crystal  case  method  remark  core-level Mo 3d5/2 binding energy (from the Fermi level, calibrated to one measured line) [eV]  core-level Mo 3d5/2 binding-energy shift (relative to the substrate's own line) [eV]  initial-state part of the Mo 3d5/2 shift (relative to the substrate's own line) [eV]  final-state (screening) part of the Mo 3d5/2 shift (relative to the substrate's own line) [eV]
bare Mo(110) surface  surface Mo atom (bonded to 10 Mo, and to Al of the adsorbate; level with the adsorbate-free surface's top heavy atom; one of 3 alike) beside the adsorbed product of the step AlMe* → Al* + Me* (earlier: AlMe3 monomer dissociates at its bond to Me, then the fragment gives Me to the face), adsorption density 0.89 nm⁻²  r²SCAN ΔSCF on r²SCAN+rVV10 geometries  its lab check passed, but had no case like this; the product may have lower forms  227.56  -0.34  -0.29  -0.05